Computed values

non-crystalline In–Ga–Zn oxide with [In]:[Ga]:[Zn] = 2:1:1, mean spectrum of 8 random O atoms, pristine structure from quench run 5, 1 eV line broadening, absolute energy scale set by the measured peak of ZnO by r2SCAN with half a core hole (remark: not checked against measurements; a learned potential made the glass) -> O K-edge XAS peak cross-section (1st of 2 peaks) 0.94 Mb, absolute height of the 2nd of 2 peaks in the oxygen K-edge absorption spectrum 0.99 Mb
amorphous In-Zn oxide (In:Zn = 1:2), O atom (bonded to 1 In and 3 Zn at 1.97 to 2.16 Å) (the higher in coupling of 2 such), defect-free, quenched sample 4 by r2SCAN with semicore states (remark: such values missed their lab check; a learned potential made the glass) -> ¹⁷O quadrupolar coupling constant C_Q -2.43 MHz
Al on Si's site with added H near the interface of nitrided SiO2 on 4H-SiC(11-20), interface 1, 2.1 Å inside the 4H-SiC by HSE06 (remark: one site in one model; its depth differs with its charge; not checked against measurements) -> E$_b$(H) at constant q = 0 (vs. free H atom, E$_b$ > 0 means bound) 4.29 eV, H binding energy E$_b$ (vs. free atom, positive = bound, E$_F$ at the 4H-SiC VBM) 4.29 eV, E$_{bind}$(H) (isolated-atom reference, exothermic positive, E$_F$ at midgap of 4H-SiC) 2.99 eV, energy released on binding a free H atom with the Fermi level at the bottom of the 4H-SiC conduction band 1.43 eV
gas-phase dissociative electron attachment e⁻ + Cu(acac)(py) → Cu(py) + acac⁻, acac: acetylacetonato, py: pyridine by r2SCAN-D4//ωB97X-D3(BJ) (remark: not checked against measurements) -> thermodynamic threshold energy at 0 K 1.45 eV
amorphous Al$_2$O$_3$ film on amorphous In$_3$GaZn$_2$O$_8$, Zn atom (bonded to 4 O at 1.90 to 2.12 Å; 4.5 Å from the defect's centre; 3.6 Å into the amorphous In3GaZn2O8 from the interface) at an O vacancy (charge 0; 1.1 Å into the amorphous In3GaZn2O8 from the interface) in a stack by PBEsol ΔSCF on HSE06 geometries (remark: atoms' shifts narrowly missed their lab check; one small model of the interface; includes a wider rearrangement of the stack; atoms move off their sites) -> E$_B$ − ⟨E$_B$⟩ for Zn 2p (average taken inside the amorphous In$_3$GaZn$_2$O$_8$ without the defect) 0.15 eV, initial-state Zn 2p CLS vs. the mean line of the defect-free a-In$_3$GaZn$_2$O$_8$ interior 0.05 eV, total minus initial-state Zn 2p BE shift, both measured from the mean line inside the amorphous In$_3$GaZn$_2$O$_8$ with the defect absent 0.10 eV
adsorbed CF$_2$ on clean IrO$_2$(110), molecularly adsorbed at 0.83 per nm² by r2SCAN+rVV10 (remark: the thin slab distorts; at best metastable, as a reacted form is lower in r2SCAN+rVV10) -> Q$_{Bader}$(adsorbate), net 0.25 e, adsorbate-induced work function change 0.16 eV
O-site F dopant in amorphous InGaZnO (In/Ga/Zn = 1/2/1) by DD-PBE0 (remark: a learned potential made the glass; not checked against measurements; a lower hop is often missed; one hop doesn't show how mobile it is) -> site-to-site standard deviation of the lowest single-hop migration barrier of F in charge state +1 0.40 eV
diamond cubic silicon, complex of substitutional Sb and substitutional Sb, net spin moment: 0 μB for charge +2, 1 μB for charge +1 by HISS (remark: the pair isn't bound at some charges; depends on the cell's size) -> ΔQ (+2/+1) 0.40 amu^½ Å, largest shift in atomic position between the relaxed +2 and +1 charge states 0.02 Å
wurtzite-phase Al$_{0.67}$Sc$_{0.33}$N(0001) layer between two molybdenum (110) contacts held at the same potential, 8 cation planes thick, ordered alloy with zigzag chains of the rarer cation, bcc Mo strained to fit the film, abrupt single-domain model, with Nb in place of the metal of the electrode's first plane at its top interface, polarized toward the top interface, planes counted from the interface that the polarization points away from by r2SCAN+rVV10 (remark: not checked against measurements) -> out-of-plane polar offset Δz(cation–anion) at cation plane 7 0.51 Å, out-of-plane polar offset Δz(cation–anion) at cation plane 8 0.55 Å
extra nickel atom in a low-density model of amorphous SiO$_2$, 0 charge state, average over supercells by DD-PBE0 on r2SCAN geometries (remark: not checked against measurements; the glass is a bond-switching model; an electronic state is unsure) -> energy barrier to migrate 10 Å from the most stable site 1.25 eV
hydroxylated α-cristobalite SiO$_2$(101) (single silanols, 4.9 OH/nm²), band of the symmetric C-H stretch of CH3 bonded to O (2 modes per cell) at the reacting site after the step O-Hf(OMe)3* + H2O → O-Hf(OH)(OMe)2* + MeOH (earlier: Hf(OMe)4 monomer binds at O-H and loses OMe as MeOH), in-plane cell area of 1.6 nm² by rev-vdW-DF2 (remark: the product may have lower forms) -> mean internuclear distance r of the bonds taking part in the stretch 1.104 Å
wurtzite gallium nitride, complex of interstitial F and interstitial F, charge -1, Cs symmetry, local vibrational mode: the 2nd highest of 4 found about its light atoms, shared by the defect's F and F, in a phonon gap by r2SCAN (remark: its lab check passed, but had no case like this) -> harmonic frequency ω 471 cm-1
CH$_3$CNCH$_3$* on Al/Cu-terminated θ-CuAl$_2$(101) by RPBE//rev-vdW-DF2 (remark: the same calculation in rev-vdW-DF2 missed its lab check) -> formation energy E$_f$ with respect to gaseous CH$_4$, NH$_3$ and H$_2$ 3.75 eV
the reaction Hf(MeCp)2(CH3)* → Hf(MeCp)2* + CH3* on Si-terminated HfSi(210) (axes b < c < a) by r2SCAN+rVV10//rev-vdW-DF2 (remark: the same calculation in rev-vdW-DF2 missed its lab check) -> intrinsic activation energy of the surface step, from the adsorbed reactant 1.10 eV
hafnia, O recoil, monoclinic (baddeleyite), β = 99° with a < b < c, 4-coordinated by Hf, N = 192, T = 0 K, recoil direction d = [-0.2 -0.29 -1], 33° from the direction to a bonded neighbour, 0.9 Å miss distance from the O atom 2.5 Å ahead by r2SCAN molecular dynamics -> peak displacement of the struck atom (39.1 eV recoil) 4.62 Å, peak displacement of the struck atom (42.8 eV recoil) 4.03 Å
amorphous In-Zn-O with In:Zn = 1:1, H atom (neighbours Zn at 1.66 Å (which has 3 O), In at 2.03 Å (5 O), In at 2.44 Å (5 O); nearest O at 2.71 and 2.76 Å) at an O vacancy holding two H (charge +2; as one H on metal and a hydroxyl; the missing O was bonded to 3 In and 1 Zn; nearest metals Zn at 1.8 Å, In at 2.2 Å, In at 2.3 Å, In at 2.8 Å and In at 3.0 Å) by HSE06 on r2SCAN geometries (remark: such values missed their lab check, which had only other elements; a learned potential made the glass; the sign means little, as η is near 1) -> ²H NMR quadrupolar coupling parameter C_Q 0.042 MHz, EFG tensor asymmetry 0.90
Zn on Nb's site in amorphous Ni60Nb40, mean over sites by r2SCAN (remark: a learned potential made the glass) -> q$_{Bader}$(Zn) -0.01 e, atoms-in-molecules (AIM) volume of Zn 13.8 Å^3, atomic magnetic moment of Zn 0 Bohr magnetons, nearest-neighbour distance from Zn 2.56 Å
ZrO2/SiO2 on Si(001), O atom (bonded to 1 Si at 1.61 Å and 1 Zr at 2.05 Å with an angle of 95°; 2.1 Å from the defect's centre; 2.4 Å into the amorphous SiO2 from the SiO2/ZrO2 interface nearest the channel's upper face) at interstitial H (charge -1; 2.8 Å into the amorphous SiO2 from the Si/SiO2 interface at the channel's upper face) in a stack by r2SCAN ΔSCF on HSE06 geometries (remark: atoms' shifts narrowly missed their lab check; one small model of the interface; atoms move off their sites) -> ΔE$_B$(O 1s) relative to the same atom in the defect-free system -2.27 eV
MgZn3Se4 (P-43m), Zr on Zn's site, an ordered alloy by r2SCAN with HSE06 band edges (remark: less sure for a partly filled d or f shell; the host's gap may be too narrow) -> transition level ε(2+/+) measured from the VBM 1.46 eV, transition level ε(2+/+) measured down from the CBM 1.18 eV, transition level ε(+/0) measured from the VBM 2.40 eV, transition level ε(+/0) measured down from the CBM 0.23 eV
HZO (#7), complex of a N dopant on an O site and a Sc dopant on a Hf site, polar orthorhombic phase, Hf and Zr in alternate (001) planes, charge +1, spin 1/2, on the O site with 2 Hf and 1 Zr at a mean 2.11 Å, about C1 symmetry, nucleus: Hf with 7 O at 2.08 to 2.29 Å, 3.1 Å from the atom with the most spin by PBEsol on HSE06 geometries -> atomic spin population (Voronoi partitioning) 0.011 electrons
tetragonal Al$_3$Ru$_2$ (#139), Ga diffusion via vacancies, on the Al sublattice, in a pair with one Al vacancy by PBEsol on r2SCAN geometries (remark: the same calculation in r2SCAN missed its lab check; an upper bound) -> extrinsic diffusion activation energy (fixed vacancy concentration) 0.80 eV
amorphous In-Ga-Zn oxide (In:Ga:Zn = 3:2:1), In atom (bonded to 5 O; 3.88 Å from the defect) at an O vacancy with one H 2.8 Å away (charge -1; as H on metal; the missing O was bonded to 4 In; the metals nearest to the vacant site are In at 1.7 Å, In at 2.0 Å, In at 2.2 Å, In at 2.4 Å and Ga at 3.4 Å) by r2SCAN (remark: not checked against measurements; a learned potential made the glass; it may ionize in a larger cell; metals trap two of the electrons, and in HSE06 such forms are almost never as stable as charge +1; without the cell's charged background, about 0.2 eV higher per unit of positive charge; with the core hole its sign may differ) -> initial-state ΔBE(In 1s) vs. the In mean in the defect-free film -0.26 eV, initial-state In 1s core-level shift (CLS) from the same atom's binding energy in the pristine structure -0.01 eV
gas-phase abstraction Ni(EtCp)2 + OH → Ni(cyclo[C(CH2CH2)CHCHCHCH])(EtCp) + H2O by PW6B95-D3(BJ) on a saddle from the learned potential OrbMol-v2 (remark: not checked against measurements; DFT didn't confirm this saddle) -> doublet transition-state energy without ZPE, relative to the free reactants 31.2 kJ mol⁻¹
elementary step CH$_3$NH$_2$* + * → CH$_3$* + NH$_2$* on Al-terminated Ni$_2$Al$_3$(10$\bar{1}$1) by RPBE//rev-vdW-DF2 -> intrinsic activation energy of the surface step, from the adsorbed reactant 1.61 eV, TS energy vs. gas-phase reactant 0.80 eV